First-principles data

[r²SCAN+rVV10] amorphous ZnSnO3 network, reaction Sn-O + H2O → Sn-OH + H-O of one molecule with one Sn-O bond, at one 2.15 Å bond picked for a low transition state, with the attacked Sn bonded to 6 O, and the leaving O to 2 Sn and 1 Zn at angles of 102° and 103° to the bond, in the product (remark: a learned potential made the glass; other bonds change too; the attacked bond doesn't fully break): Bader effective charge of the Sn being attacked = 2.53 e, AIM charge on the departing oxygen atom = -1.31 e, Bader charge of the molecule-derived O = -1.29 e, net Bader charge on the transferring H = 0.65 e
[r²SCAN+rVV10] amorphous SnO2 network, reaction Sn-O + HBr → Sn-Br + H-O of one molecule with one Sn-O bond, at one 2.04 Å bond picked for a low transition state, with the attacked Sn bonded to 6 O, and the leaving O to 3 Sn at angles of 100° and 121° to the bond, before the molecule comes (remark: a learned potential made the glass): Bader effective charge of the Sn being attacked = 2.54 e, AIM charge on the departing oxygen atom = -1.26 e